- NbC in Fm-3m, osmium diffusion by exchange with a vacancy, C-site substitutional–vacancy pair, vacancy also on the C site: DFT (r2SCAN) (remark: not checked against measurements; activation energies built on it missed their lab check) activation energy for migration in three dimensions 2.34 eV, highest transition-state energy among the impurity hops, referenced to the ground-state impurity–vacancy complex 0.98 eV
- ZrN in Fm-3m, lanthanum diffusion by exchange with a vacancy, Zr-site substitutional–vacancy pair, vacancy also on the Zr site: DFT (r2SCAN) (remark: not checked against measurements; activation energies built on it missed their lab check) activation energy for migration in three dimensions 4.19 eV, highest transition-state energy among the impurity hops, referenced to the ground-state impurity–vacancy complex 3.20 eV
- HfB2 in P6/mmm, Sn migration by the interstitial mechanism: DFT (r2SCAN) (remark: not checked against measurements) activation energy for migration within the (001) plane 3.29 eV, upper bound on the barrier to 3D long-range migration, Em 6.33 eV, ΔE (true interstitial − most stable form, on a host atom's site) 5.43 eV, diffusion barrier between interstitial sites, excluding paths that rest on a host atom's site 0.97 eV
- diffusion of the pair of substitutional S and a vacancy on Al sites along the (112)[1-10] symmetric tilt grain boundary in θ-CuAl2: RPBE (remark: not checked against measurements; the defect's lowest form includes an antisite, and might come apart; a path might leave an antisite behind; a lower path may exist) migration energy along [1-10] 1.24 eV, migration energy along [11-1] 1.24 eV, lowest-direction migration energy relative to bulk 0.44 eV, migration barrier in the easiest direction minus the bulk's, plus the segregation energy -0.55 eV